Simulation summary

| crystal | symmetry | system | functional | result |
|---|---|---|---|---|
| K2LiOs2O6 | #148 | - | SevenNet-l3i5 (machine-learned potential) | G_VRH 24.12 GPa; aggregate Young's modulus Y (VRH) 64.60 GPa; c11 112.5 GPa; c12 59.13 GPa; c13 36.31 GPa; c33 116.6 GPa |
| MgZnO2 | #156 | +2% equibiaxial strain in (0001), other strain components zero | rigid-ion Morse (force field) | strain-induced change in total energy 8.865 meV per atom; average of the two in-plane principal stresses (tension taken as positive) 5.716 GPa |
| PtPdCd2 | #12 | - | PET-OMAD-S (machine-learned potential) | bulk modulus B 138 GPa |
| In2AlAs3 | #44 | - | PBEsol | lowest zone-center optical phonon frequency (negative if imaginary) 52.74 cm^-1 |